First-principles data

1. GeSc2Te4(100) surface (space group I-4m2), slab thickness = 11.6 Å: r2SCAN meta-GGA E_surf 0.23 J m⁻²
2. V2ZnN(10-10) surface (space group P63/mmc), slab thickness = 7.4 Å: HISS (remark: doubtful: it includes the strain energy of another functional's geometry) E_surf 2.68 J m⁻²
3. Cs2Pt3Te4(110) surface (space group Fmmm), slab thickness = 6.0 Å: DFT (PBEsol) E_surf 0.64 J m⁻²
4. Fr5Br2I3(110) surface (space group C2/m), slab thickness = 10.1 Å: HSE06 hybrid DFT E_surf 0.17 J m⁻²
5. K2PtH4 (space group P42/mnm), (100) surface, 5.6 Å film: MS2 (remark: doubtful: it includes the strain energy of another functional's geometry) E_surf 0.22 J m⁻²
6. Pt3Cu7(010) surface (space group C2/m), slab thickness = 5.6 Å: HSE06 hybrid DFT (remark: doubtful: it includes the strain energy of another functional's geometry) E_surf 1.66 J m⁻²
7. ZrNbW2N4(11-20) surface (space group P-6m2), slab thickness = 4.4 Å: HSE06 hybrid DFT (remark: doubtful: it includes the strain energy of another functional's geometry) E_surf 2.10 J m⁻²
8. BaZnP(010) surface (space group C2/m), slab thickness = 12.5 Å: r²SCAN+SOC E_surf 0.72 J m⁻²